First-principles data

hydroxylated α-Al2O3(0001) (15.3 bridging OH/nm²), surface O atom (bonded to H and 2 Al, and to Zr of the adsorbate; donating 2 H bonds to O; level with the adsorbate-free surface's top heavy atom; one of 3 alike) beside intact adsorbed ZrI4, surface concentration Γ = 0.73 nm⁻²
functional: r²SCAN+rVV10
O–H bond length: 0.99 Å
shortest O–Al bond length: 1.91 Å
longest O-Al bond distance: 2.01 Å
oxygen–zirconium bond distance to the adsorbate: 2.27 Å
shortest donated H···O hydrogen-bond length: 2.01 Å

monoclinic gallia, Pt_i defect
functional: r²SCAN with HSE06 band edges
remark: a lower state may be missing
zero-phonon line for hole capture in charge state 0: 2.34 eV
relaxation energy E_rel (hole capture, initial charge 0): 0.96 eV
mean phonon energy of the q → q + 1 hole-capture transition with q = 0: 50 meV
Huang–Rhys factor S (lower bound, hole capture, q = 0): 19.3
classical barrier for nonradiative hole capture in charge state 0: 0.50 eV
emission bandwidth at 300 K for hole capture by a center of charge 0: 0.60 eV